{"compound": "SrMg2(AsO4)2", "space_group": "R-3", "method": "r2SCAN", "modulus of rigidity (G) [GPa]": 48, "elastic modulus (E) [GPa]": 118}
{"compound": "CaMg4Ag2", "space_group": "P42/mnm", "method": "r2SCAN", "bulk modulus B [GPa]": 46}